| crystal | space group | functional | remark | compression modulus [GPa] |
|---|---|---|---|---|
| In2TeS5 | P1 | PET-OMAD-S (machine-learned potential) | - | 19 |
| Cl4PbSr | P4/mmm, No. 123 | PBEsol | - | 41 |
| BaCuSn3 | I4mm, No. 107 | HSE06 | - | 50 |
| VGeP | I4mm | PBEsol | - | 151 |
| CdHg2Zn3Te6 | Pmm2 | PET-OMat-S+D3(BJ) (machine-learned potential) | - | 43 |
| Al4InP4Sb | R3m, No. 160 | LDA | - | 76 |
| InMgPt | F-43m, No. 216 | HSE06 | - | 89 |
| ordered AlP0.6Sb0.4 | R3m, No. 160 | PBEsol | - | 69 |
| Rb2NaP | P63/mmc | PET-OMAD-S (machine-learned potential) | - | 15 |
| Al2O9Sr3Ti | P-3m1, No. 164 | HSE06 | - | 174 |
| CN3TaZr3 | Amm2, No. 38 | PBEsol | - | 278 |
| B2GaN2P | I-4m2, No. 119 | PBEsol | - | 214 |
| TaNb5In2 | I4/mmm | PET-OMAD-S (machine-learned potential) | - | 143 |
| BIn2Sb3 | P3m1, No. 156 | PET-MAD-S 1.6+D3(BJ) (machine-learned potential) | - | 51 |
| BiMn4Ni4Sb3 | P-43m, No. 215 | PBEsol | - | 123 |
| Al4AsB2Sb5 | P3m1, No. 156 | PET-OMat-S (machine-learned potential) | - | 59 |
| Co6Ga2V3Zn | Immm, No. 71 | PET-OMat-S (machine-learned potential) | - | 198 |
| AsCaFZn | P4/nmm, No. 129 | PET-OMAD-S (machine-learned potential) | - | 63 |
| Cl2Pb2Te | R-3m, No. 166 | vdW-DF3-opt2 | - | 23 |
| PRbZn | P63/mmc, No. 194 | PET-OMat-S+D3(BJ) (machine-learned potential) | - | 38 |
| Mg2CdHgZnS5 | Cm | PBEsol | - | 62 |
| GaTaTiZn | I-4m2, No. 119 | PET-MAD-S 1.6 (machine-learned potential) | - | 130 |
| Al4Co5Si | P4/mmm, No. 123 | SevenNet-0 (machine-learned potential) | - | 199 |
| Cd2Mn5Te7 | R3m, No. 160 | MACE-MPA-0 (machine-learned potential) | not the ground state | 40 |